Crystal	Space group	System	Method	Remark	Result
silver chromium thiophosphate	P2/c	free-standing 2D crystal, thickness 1 layer	r²SCAN	not the ground state	maximum atom-resolved spin moment 2.890 μB
Sc2V3O8 (scandium vanadium oxide)	C2/m	(100) surface, d_slab = 9.9 Å	r²SCAN	-	maximum atom-resolved spin moment 1.342 μB
Mg6TiO8	Fm-3m	Sb substituting for Mg, 1 in 24	LDA	-	maximum atom-resolved spin moment 0.280 μB
CeAgCd2 intermetallic	Fm-3m	-	PBEsol+SOC	-	maximum atom-resolved spin moment 0.597 μB; maximum absolute local orbital moment 0.687 μB